Relaxed structures from a DFT study of interstitial O near the interface of amorphous HfO2 on amorphous Al2O3

They can include metastable forms and reference structures, such as a clean host or a free molecule. Learned potentials proposed many of the starting structures, and made any amorphous part.

A periodic cell (Al52Hf40O159), relaxed in r2SCAN:
251
Lattice="11 0 0 0 11 0 0 0 23.3476" pbc="T T T"
Al 3.33 7.167 0.031
O 0.774 4.518 0.141
Hf 0.063 6.561 0.24
Hf 1.215 9.511 0.347
Hf 4.715 2.301 0.445
O 2.438 0.175 0.526
O 9.693 3.079 0.499
O 3.767 5.455 0.539
O 7.157 7.302 0.567
Hf 8.186 1.852 0.813
Hf 4.535 10.002 0.978
Hf 8.097 8.967 1.105
O 1.759 7.615 1.175
O 10.079 8.242 1.15
O 4.446 7.824 1.342
O 8.613 10.997 1.466
O 7.483 5.011 1.569
O 1.01 1.95 1.668
O 6.329 9.834 1.819
Hf 5.364 5.813 1.861
O 4.417 1.149 2.005
O 5.074 3.756 1.958
O 10.208 5.653 2.004
Hf 0.088 3.778 2.147
O 0.887 9.878 2.349
O 7.066 1.768 2.615
O 3.439 9.934 2.64
Hf 2.349 0.722 2.756
O 1.654 4.418 3.05
Hf 2.922 7.995 3.082
Hf 10.688 8.33 3.151
O 8.452 9.049 3.18
Hf 8.437 5.274 3.324
O 3.926 6.276 3.349
Hf 7.374 10.9 3.394
O 9.543 3.484 3.506
O 6.603 6.481 3.479
Hf 5.285 2.623 3.672
O 1.205 7.179 3.719
O 3.492 1.792 4.148
O 9.427 6.963 4.167
O 7.085 3.974 4.316
O 1.245 0.867 4.427
O 8.963 0.566 4.483
O 4.498 4.213 4.618
Hf 2.595 5.159 4.626
Hf 7.465 7.94 4.739
O 6.376 9.768 4.78
Hf 8.384 2.517 5.033
O 3.231 8.556 4.954
O 10.777 9.157 4.969
O 6.439 1.559 5.141
Hf 10.764 0.108 5.475
O 1.89 3.501 5.56
Hf 5.702 5.563 5.618
O 7.741 6.044 5.726
O 5.759 7.59 5.875
Hf 2.61 1.625 6.109
O 10.046 5.07 6.095
O 1.316 6.032 6.072
Hf 10.521 7.162 6.082
Hf 4.621 9.27 6.088
O 4.143 0.251 6.161
O 10.293 2.096 6.17
O 8.593 8.585 6.227
O 3.81 5.861 6.476
O 1.399 0.01 6.819
O 8.087 3.169 6.884
O 4.287 2.796 6.99
Hf 0.62 4.093 7.009
Hf 5.637 1.251 7.216
O 0.907 8.188 7.313
O 9.882 10.628 7.393
O 7.712 0.826 7.479
O 6.26 4.997 7.486
Hf 8.411 5.102 7.461
Hf 7.9 9.839 7.556
Hf 2.529 6.925 7.702
O 5.864 10.131 7.737
O 9.594 6.895 7.846
O 1.604 2.404 7.861
O 3.679 8.681 7.882
Hf 9.405 1.796 8.062
Hf 0.616 9.915 8.347
O 10.04 3.816 8.397
O 1.579 5.214 8.394
Hf 4.836 4.061 8.574
O 3.914 0.846 8.838
O 5.974 2.409 8.893
O 4.066 5.902 9.284
O 8.344 9.258 9.348
O 10.973 0.808 9.357
O 8.319 5.481 9.503
Hf 4.26 9.927 9.494
Hf 2.116 1.6 9.689
O 2.081 10.326 9.728
O 3.24 3.39 9.829
Hf 9.376 7.335 9.85
O 2.099 7.238 9.914
O 10.931 8.694 9.892
O 8.844 2.174 9.953
O 5.756 8.467 10.031
Hf 2.164 5.19 10.322
Hf 9.516 4.065 10.496
O 5.786 10.997 10.545
O 0.718 3.782 10.553
O 5.563 4.072 10.711
Hf 5.236 1.952 10.797
Hf 4.554 7.085 10.876
O 10.47 6.064 10.983
Hf 7.215 9.639 11.062
O 3.579 8.874 11.213
Hf 10.113 0.834 11.254
Hf 1.46 8.862 11.347
O 3.476 1.239 11.379
O 8.324 7.867 11.47
O 1.103 1.457 11.657
O 8.23 0.242 11.792
O 8.27 4.543 12.043
Al 6.508 4.672 12.034
O 3.176 5.936 12.014
O 6.114 6.457 12.025
O 10.014 2.689 12.103
O 10.882 10.083 12.077
Al 0.708 3.215 12.235
O 6.772 2.355 12.308
Al 10.653 6.309 12.749
O 1.061 7.438 12.819
Al 2.492 1.252 12.867
O 5.43 2.161 12.906
Al 7.44 7.315 12.958
O 6.786 9.072 12.967
O 0.449 4.788 13.119
O 2.048 10.348 13.127
Al 8.09 1.383 13.31
O 2.132 3.036 13.282
O 9.013 6.412 13.592
Al 2.704 6.588 13.629
O 9.748 0.708 13.734
O 6.584 4.633 13.839
Al 0.251 10.621 13.818
Al 8.359 4.568 13.967
O 3.465 8.161 13.992
O 3.692 0.901 14.205
O 8.613 2.828 14.322
Al 3.356 9.927 14.298
O 6.87 0.547 14.368
O 4.332 5.92 14.539
Al 6.795 9.772 14.585
O 0.928 1.171 14.714
Al 5.318 1.436 14.668
Al 1.471 4.073 14.66
O 6.716 7.316 14.748
Al 10.22 2.102 14.897
Al 4.874 7.586 15.002
Al 5.421 4.719 15.136
O 1.885 5.817 15.056
O 5.109 9.566 15.143
O 10.779 9.63 15.206
O 10.816 3.776 15.372
O 5.203 3.008 15.481
O 8.173 9.244 15.569
O 8.411 5.208 15.793
Al 8.201 7.335 15.849
Al 2.354 1.22 15.858
O 2.376 3.144 15.924
O 2.778 10.411 15.881
O 9.973 7.087 16.192
O 9.712 1.217 16.34
Al 9.33 10.425 16.313
Al 10.207 5.167 16.418
Al 0.055 8.456 16.5
O 5.131 0.806 16.58
O 4.385 7.58 16.701
Al 2.176 6.208 16.793
O 5.9 5.018 16.901
Al 4.309 10.184 16.885
Al 5.488 2.431 17.138
O 1.619 7.893 17.157
Al 7.642 4.659 17.336
O 7.225 2.836 17.402
O 0.668 5.49 17.359
O 7.428 7.261 17.498
O 8.011 0.035 17.587
O 2.585 1.47 17.638
Al 8.568 1.7 17.562
O 10.315 9.686 17.626
Al 2.547 3.311 17.697
O 3.206 5.17 17.808
Al 5.701 7.735 17.823
O 9.547 4.329 17.906
O 5.647 9.502 17.971
O 3.089 10.03 18.27
O 4.427 3.157 18.395
Al 4.907 5.048 18.419
Al 2.164 8.642 18.671
Al 7.03 10.229 18.756
O 1.188 3.517 18.891
Al 0.182 5.034 19.037
O 9.169 2.066 19.148
O 7.64 5.155 19.075
Al 2.714 0.501 19.213
O 5.346 6.66 19.161
Al 10.715 10.375 19.213
Al 8.061 6.97 19.27
O 0.887 0.633 19.502
O 9.781 6.846 19.5
Al 8.832 3.857 19.583
O 7.734 8.85 19.563
O 0.707 8.987 19.643
O 1.164 6.243 19.95
O 3.071 7.926 19.972
O 6.729 0.463 20.065
O 2.777 2.005 20.223
Al 1.02 2.302 20.168
O 5.352 4.48 20.225
Al 3.994 3.233 20.358
Al 0.052 7.554 20.442
O 9.478 10.797 20.379
Al 8.294 1.31 20.536
O 10.299 4.227 20.528
O 3.796 10.676 20.574
Al 2.72 6.32 20.797
O 7.85 3.069 20.857
Al 5.742 6.115 20.964
O 7.307 6.968 21.011
O 3 4.537 21.123
Al 4 8.914 21.15
Al 5.312 0.33 21.256
Al 7.284 8.696 21.268
O 5.089 2.268 21.395
O 5.7 9.387 21.519
Al 6.396 3.509 21.642
O 4.352 6.977 21.728
O 0.512 2.419 21.887
Al 9.569 10.649 22.131
O 0.091 8.093 22.153
O 8.501 1.033 22.303
Al 10.402 3.877 22.345
O 6.391 5.112 22.399
O 1.962 6.361 22.433
O 8.426 9.334 22.45
O 9.461 5.543 22.708
O 3.149 8.976 22.793
Al 2.527 4.571 22.9
O 0.106 10.968 22.881
O 5.21 0.41 23.035
O 2.851 2.807 23.223
Al 1.371 1.562 23.275
O 6.641 2.741 23.294
Al 7.786 5.758 23.302

A periodic cell (Al52Hf40O159), relaxed in r2SCAN:
251
Lattice="11 0 0 0 11 0 0 0 23.3476" pbc="T T T"
Al 3.329 7.167 0.03
O 0.773 4.518 0.14
Hf 0.062 6.561 0.239
Hf 1.214 9.51 0.346
Hf 4.714 2.301 0.445
O 2.438 0.175 0.526
O 9.692 3.079 0.498
O 3.765 5.455 0.538
O 7.156 7.302 0.567
Hf 8.185 1.852 0.812
Hf 4.534 10.002 0.977
O 10.078 8.242 1.15
Hf 8.096 8.967 1.105
O 1.758 7.614 1.174
O 4.445 7.824 1.341
O 8.612 10.997 1.466
O 7.481 5.012 1.569
O 1.009 1.95 1.667
O 6.328 9.834 1.818
Hf 5.363 5.813 1.86
O 4.416 1.149 2.004
O 5.073 3.757 1.957
O 10.207 5.653 2.003
Hf 0.086 3.778 2.147
O 0.887 9.877 2.348
O 7.065 1.768 2.615
O 3.439 9.934 2.64
Hf 2.348 0.721 2.756
O 1.653 4.418 3.049
Hf 2.921 7.995 3.081
Hf 10.687 8.33 3.151
O 8.451 9.049 3.179
Hf 8.436 5.274 3.324
O 3.924 6.276 3.348
Hf 7.373 10.9 3.393
O 9.541 3.484 3.505
O 6.602 6.481 3.478
Hf 5.284 2.623 3.671
O 1.203 7.179 3.718
O 3.491 1.792 4.148
O 9.426 6.963 4.166
O 7.083 3.974 4.316
O 1.244 0.867 4.427
O 8.961 0.566 4.482
O 4.497 4.214 4.617
Hf 2.594 5.159 4.625
Hf 7.463 7.94 4.739
O 6.375 9.768 4.779
Hf 8.383 2.517 5.032
O 3.229 8.556 4.953
O 10.776 9.157 4.969
O 6.438 1.559 5.141
Hf 10.763 0.108 5.475
O 1.889 3.501 5.559
Hf 5.701 5.563 5.617
O 7.739 6.044 5.725
O 5.757 7.591 5.875
Hf 2.609 1.625 6.108
O 10.045 5.07 6.095
O 1.315 6.033 6.071
Hf 10.519 7.162 6.081
Hf 4.62 9.27 6.088
O 4.142 0.251 6.161
O 10.292 2.096 6.169
O 8.592 8.585 6.226
O 3.808 5.861 6.475
O 1.398 0.01 6.818
O 8.086 3.169 6.884
O 4.286 2.796 6.99
Hf 0.618 4.093 7.009
Hf 5.636 1.251 7.216
O 0.905 8.188 7.313
O 9.88 10.628 7.392
O 7.71 0.826 7.479
O 6.258 4.997 7.486
Hf 8.41 5.102 7.461
Hf 7.899 9.839 7.556
Hf 2.527 6.925 7.702
O 5.863 10.131 7.736
O 9.592 6.895 7.846
O 1.603 2.404 7.861
O 3.677 8.681 7.881
Hf 9.404 1.796 8.061
Hf 0.614 9.915 8.347
O 10.039 3.816 8.396
O 1.578 5.214 8.393
Hf 4.835 4.061 8.574
O 3.913 0.846 8.837
O 5.972 2.409 8.892
O 4.064 5.902 9.284
O 8.343 9.258 9.347
O 10.972 0.808 9.357
O 8.318 5.481 9.503
Hf 4.259 9.927 9.494
Hf 2.115 1.6 9.688
O 2.08 10.326 9.728
O 3.239 3.391 9.828
Hf 9.374 7.335 9.849
O 2.097 7.238 9.913
O 10.93 8.694 9.892
O 8.843 2.174 9.952
O 5.755 8.467 10.03
Hf 2.162 5.19 10.321
Hf 9.515 4.065 10.496
O 5.785 10.997 10.544
O 0.717 3.782 10.553
O 5.562 4.072 10.711
Hf 5.235 1.952 10.796
Hf 4.553 7.085 10.875
O 10.469 6.064 10.982
Hf 7.214 9.639 11.062
O 3.578 8.873 11.213
Hf 10.112 0.834 11.254
Hf 1.458 8.862 11.347
O 3.475 1.239 11.378
O 8.323 7.867 11.469
O 1.101 1.457 11.656
O 8.229 0.242 11.792
O 8.269 4.543 12.043
Al 6.507 4.672 12.033
O 3.175 5.936 12.013
O 6.113 6.457 12.025
O 10.013 2.689 12.102
O 10.881 10.083 12.077
Al 0.706 3.215 12.234
O 6.771 2.356 12.308
Al 10.652 6.309 12.749
O 1.06 7.438 12.818
Al 2.491 1.252 12.867
O 5.429 2.161 12.906
Al 7.439 7.315 12.958
O 6.785 9.072 12.966
O 0.448 4.788 13.119
O 2.047 10.348 13.127
Al 8.089 1.383 13.309
O 2.131 3.036 13.281
O 9.012 6.412 13.592
Al 2.703 6.588 13.628
O 9.747 0.708 13.734
O 6.583 4.633 13.838
Al 0.249 10.621 13.817
Al 8.358 4.568 13.966
O 3.464 8.161 13.991
O 3.691 0.901 14.204
O 8.612 2.828 14.322
Al 3.355 9.927 14.298
O 6.868 0.547 14.368
O 4.331 5.92 14.538
Al 6.794 9.773 14.584
O 0.927 1.171 14.714
Al 5.317 1.437 14.668
Al 1.47 4.073 14.66
O 6.715 7.316 14.747
Al 10.219 2.102 14.897
Al 4.873 7.586 15.002
Al 5.42 4.719 15.135
O 1.884 5.817 15.055
O 5.108 9.566 15.143
O 10.778 9.63 15.205
O 10.816 3.776 15.371
O 5.202 3.008 15.481
O 8.172 9.244 15.569
O 8.41 5.208 15.792
Al 8.2 7.335 15.849
Al 2.353 1.22 15.858
O 2.375 3.144 15.923
O 2.777 10.411 15.881
O 9.972 7.087 16.191
O 9.711 1.217 16.34
Al 9.329 10.425 16.312
Al 10.206 5.167 16.418
Al 0.054 8.456 16.499
O 5.13 0.807 16.58
O 4.384 7.579 16.7
Al 2.176 6.209 16.793
O 5.899 5.018 16.901
Al 4.308 10.184 16.885
Al 5.487 2.431 17.137
O 1.618 7.893 17.157
Al 7.641 4.66 17.336
O 7.224 2.836 17.401
O 0.667 5.49 17.358
O 7.426 7.261 17.497
O 8.009 0.035 17.587
O 2.584 1.47 17.637
Al 8.566 1.7 17.561
O 10.314 9.686 17.625
Al 2.546 3.311 17.696
O 3.206 5.17 17.807
Al 5.7 7.735 17.822
O 9.547 4.33 17.907
O 5.646 9.501 17.971
O 3.088 10.03 18.27
O 4.427 3.157 18.394
Al 4.907 5.048 18.418
Al 2.163 8.642 18.671
Al 7.029 10.229 18.756
O 1.188 3.517 18.89
Al 0.181 5.033 19.036
O 9.168 2.066 19.148
O 7.639 5.155 19.074
Al 2.713 0.501 19.212
O 5.345 6.66 19.161
Al 10.714 10.375 19.212
Al 8.06 6.97 19.27
O 0.886 0.633 19.501
O 9.78 6.846 19.5
Al 8.831 3.857 19.582
O 7.733 8.85 19.562
O 0.706 8.987 19.642
O 1.162 6.243 19.949
O 3.07 7.926 19.971
O 6.728 0.463 20.064
O 2.776 2.005 20.222
Al 1.019 2.302 20.167
O 5.351 4.48 20.224
Al 3.993 3.233 20.358
Al 0.051 7.554 20.442
O 9.477 10.798 20.379
Al 8.293 1.31 20.535
O 10.298 4.227 20.528
O 3.795 10.676 20.573
Al 2.718 6.319 20.796
O 7.849 3.069 20.856
Al 5.741 6.115 20.964
O 7.306 6.968 21.011
O 2.999 4.537 21.122
Al 3.999 8.914 21.15
Al 5.311 0.329 21.255
Al 7.283 8.696 21.268
O 5.088 2.268 21.395
O 5.699 9.387 21.519
Al 6.395 3.509 21.642
O 4.351 6.977 21.728
O 0.511 2.418 21.886
Al 9.569 10.649 22.13
O 0.09 8.093 22.152
O 8.5 1.033 22.302
Al 10.401 3.877 22.344
O 6.39 5.112 22.399
O 1.961 6.361 22.432
O 8.425 9.334 22.449
O 9.46 5.543 22.708
O 3.148 8.976 22.792
Al 2.526 4.571 22.9
O 0.105 10.968 22.88
O 5.209 0.41 23.035
O 2.85 2.807 23.222
Al 1.37 1.562 23.275
O 6.64 2.741 23.293
Al 7.785 5.758 23.301

A periodic cell (Al52Hf40O159), relaxed in r2SCAN:
251
Lattice="11 0 0 0 11 0 0 0 23.3476" pbc="T T T"
Al 3.337 7.158 0.005
O 0.772 4.515 0.144
Hf 0.072 6.554 0.246
Hf 1.213 9.5 0.321
Hf 4.71 2.306 0.442
O 2.437 0.17 0.518
O 9.684 3.087 0.5
O 3.783 5.448 0.517
O 7.127 7.25 0.639
Hf 8.18 1.853 0.796
Hf 4.529 9.991 0.952
O 10.056 8.224 1.139
Hf 8.075 8.941 1.058
O 1.764 7.61 1.162
O 4.441 7.825 1.317
O 8.606 10.987 1.454
O 7.5 4.966 1.576
O 1.002 1.936 1.671
Hf 5.381 5.828 1.842
O 6.328 9.825 1.779
O 4.416 1.159 2.009
O 5.082 3.765 1.961
O 10.21 5.644 2.013
Hf 0.084 3.767 2.143
O 0.89 9.86 2.336
O 7.072 1.766 2.617
O 3.449 9.935 2.632
Hf 2.36 0.722 2.745
O 1.659 4.407 3.034
Hf 2.905 7.999 3.053
Hf 10.67 8.336 3.129
O 8.452 9.032 3.147
Hf 8.445 5.259 3.319
O 3.918 6.284 3.316
Hf 7.399 10.887 3.342
O 9.551 3.472 3.517
O 6.608 6.458 3.481
Hf 5.291 2.631 3.663
O 1.187 7.18 3.688
O 3.481 1.827 4.133
O 9.421 6.961 4.171
O 7.1 3.975 4.337
O 1.259 0.861 4.429
O 8.96 0.556 4.483
O 4.509 4.227 4.611
Hf 2.606 5.167 4.59
Hf 7.458 7.938 4.715
O 6.353 9.758 4.698
O 3.206 8.544 4.939
Hf 8.387 2.509 5.044
O 10.774 9.158 4.958
O 6.444 1.58 5.171
Hf 10.768 0.106 5.467
O 1.909 3.521 5.56
Hf 5.704 5.56 5.635
O 7.735 6.065 5.752
O 5.75 7.595 5.845
O 1.317 6.055 6.028
Hf 4.634 9.293 6
O 4.174 0.275 6.081
Hf 2.62 1.631 6.091
O 10.045 5.073 6.104
Hf 10.522 7.183 6.062
O 10.284 2.085 6.169
O 8.578 8.621 6.197
O 3.801 5.883 6.448
O 1.412 0.02 6.817
O 8.109 3.173 6.909
O 4.326 2.82 7.006
Hf 0.637 4.138 6.993
Hf 5.645 1.251 7.195
O 0.906 8.216 7.295
O 9.898 10.636 7.395
O 7.721 0.832 7.521
O 6.256 4.993 7.508
Hf 8.408 5.114 7.453
Hf 2.542 6.968 7.635
Hf 7.912 9.843 7.56
O 5.873 10.123 7.668
O 1.576 2.427 7.821
O 9.587 6.925 7.825
O 3.683 8.709 7.811
Hf 9.433 1.787 8.069
O 10.086 3.803 8.416
O 1.466 5.363 8.392
Hf 0.632 9.938 8.352
Hf 4.854 4.023 8.626
O 3.857 0.802 8.665
O 5.993 2.373 8.956
O 4.117 5.893 9.297
O 8.391 9.262 9.344
O 10.988 0.823 9.372
Hf 4.254 9.93 9.399
O 8.389 5.476 9.495
Hf 2.179 1.646 9.606
O 3.128 3.51 9.645
O 2.107 10.355 9.728
Hf 9.424 7.343 9.831
O 2.254 7.329 9.914
O 10.99 8.68 9.897
O 8.88 2.196 9.986
O 5.756 8.44 9.978
Hf 2.191 5.243 10.27
Hf 9.607 4.083 10.441
O 5.822 10.929 10.407
O 0.746 3.862 10.582
Hf 5.54 1.865 10.895
O 5.438 3.945 10.865
Hf 4.491 7.165 10.863
Hf 7.218 9.581 11.033
O 10.443 6.104 11.064
O 3.65 1.483 11.246
O 3.622 8.989 11.233
Hf 10.166 0.895 11.301
O 8.244 7.792 11.37
Hf 1.502 8.908 11.351
O 1.222 1.508 11.604
O 8.24 0.241 11.747
O 7.927 4.244 11.818
O 3.171 5.937 11.996
O 10.094 2.782 12.136
O 6.046 6.49 12.088
O 10.959 10.128 12.063
Al 6.226 4.748 12.166
Al 0.8 3.269 12.26
Al 2.67 1.235 12.74
O 6.432 1.962 12.71
O 8.552 5.235 12.794
O 1.101 7.483 12.813
Al 10.623 6.393 12.851
Al 7.518 7.322 12.95
O 6.843 9.084 12.967
O 0.569 4.867 13.161
O 2.098 10.424 13.192
Al 8.069 1.173 13.341
O 2.193 2.974 13.356
O 4.18 0.648 13.643
Al 2.64 6.603 13.594
O 9.826 0.698 13.659
O 9.175 7.113 13.812
O 6.396 4.368 13.915
Al 0.321 10.612 13.853
O 3.514 8.151 13.965
Al 5.592 1.467 14.221
Al 3.553 9.989 14.242
Al 8.123 4.257 14.259
O 8.541 2.612 14.376
O 4.309 5.769 14.462
O 6.967 0.368 14.551
Al 1.48 4.121 14.69
O 6.698 7.3 14.71
Al 6.803 9.589 14.673
O 0.895 1.171 14.841
Al 10.236 2.046 14.908
Al 4.853 7.441 14.965
O 1.916 5.863 15.092
Al 5.205 4.482 15.212
O 10.834 9.604 15.225
O 5.125 9.464 15.269
O 10.801 3.749 15.357
O 5.172 2.653 15.502
Al 8.363 7.279 15.634
O 8.215 9.153 15.649
O 8.432 5.165 15.747
O 3.089 10.81 15.776
Al 2.206 1.344 16.018
O 2.4 3.211 15.976
O 9.711 1.174 16.346
O 10.037 7.011 16.295
Al 9.306 10.384 16.387
Al 10.296 5.16 16.456
Al 0.07 8.422 16.523
O 4.268 7.249 16.639
Al 2.34 6.259 16.819
O 5.806 4.869 16.883
Al 4.343 10.247 16.984
O 1.639 7.901 17.176
Al 5.56 2.31 17.262
O 7.277 2.891 17.382
Al 7.603 4.852 17.36
O 0.796 5.434 17.357
O 7.418 6.985 17.384
O 5.381 0.613 17.523
O 8.021 0.015 17.599
Al 8.558 1.687 17.555
O 10.345 9.657 17.648
O 2.521 1.546 17.727
Al 5.659 7.517 17.709
Al 2.527 3.385 17.778
O 3.211 5.139 17.932
O 5.534 9.228 17.91
O 9.584 4.445 17.952
O 2.974 10.056 18.193
O 4.434 3.121 18.448
Al 4.91 4.941 18.489
Al 6.754 10.328 18.587
Al 2.13 8.649 18.696
O 1.163 3.506 18.957
Al 0.183 5.023 19.034
O 9.178 2.065 19.134
O 7.611 5.147 19.134
O 5.352 6.569 19.137
Al 2.706 0.497 19.236
Al 8.016 7.021 19.244
Al 10.7 10.358 19.234
O 7.588 8.899 19.407
O 0.871 0.616 19.526
O 9.722 6.955 19.526
Al 8.813 3.852 19.58
O 0.711 8.995 19.696
O 3.083 7.904 19.939
O 1.119 6.253 19.965
O 6.709 0.427 20.088
Al 1.002 2.271 20.2
O 2.755 1.969 20.295
O 5.34 4.447 20.286
Al 3.973 3.199 20.399
O 9.461 10.775 20.39
Al 8.275 1.274 20.508
O 10.262 4.247 20.545
Al 0.02 7.567 20.469
O 3.805 10.638 20.52
O 7.826 3.029 20.832
Al 2.704 6.302 20.771
Al 5.768 6.116 20.957
O 7.278 7.049 20.981
O 2.972 4.522 21.117
Al 7.263 8.791 21.138
Al 4.007 8.883 21.131
Al 5.297 0.319 21.257
O 5.077 2.251 21.426
Al 6.394 3.503 21.634
O 5.676 9.396 21.558
O 4.353 6.966 21.705
O 0.488 2.416 21.905
Al 9.555 10.646 22.139
O 0.106 8.105 22.18
O 8.492 1.033 22.298
Al 10.393 3.882 22.342
O 6.445 5.121 22.378
O 1.963 6.354 22.423
O 8.396 9.324 22.413
O 9.468 5.559 22.72
O 3.138 8.968 22.767
Al 2.522 4.568 22.896
O 0.095 10.966 22.887
O 5.19 0.415 23.038
O 2.84 2.806 23.231
Al 1.362 1.556 23.277
O 6.636 2.751 23.296
Al 7.803 5.74 23.327
